Computed values

HSE06 gives a Bi-on-W substitution in 2H-WS2 [No. 194] a distance from the Bi atom to its nearest neighbour, S (charge 0) of 2.58 Å, a displacement of the Bi atom from the lattice site (charge 0) of 0.12 Å, a distance from the Bi atom to its nearest neighbour, S (charge -1) of 2.60 Å, a displacement of the Bi atom from the lattice site (charge -1) of 0.10 Å, a distance from the Bi atom to its nearest neighbour, S (charge -2) of 2.63 Å and a displacement of the Bi atom from the lattice site (charge -2) of 0.05 Å.
r2SCAN+rVV10 gives a Bi-on-Mo substitution in 2H-MoS2 a distance from the Bi atom to its nearest neighbour, S (charge +1) of 2.60 Å, a displacement of the Bi atom from the lattice site (charge +1) of 0.06 Å, a distance from the Bi atom to its nearest neighbour, S (charge 0) of 2.59 Å, a displacement of the Bi atom from the lattice site (charge 0) of 0.07 Å, a distance from the Bi atom to its nearest neighbour, S (charge -2) of 2.64 Å and a displacement of the Bi atom from the lattice site (charge -2) of 0.03 Å.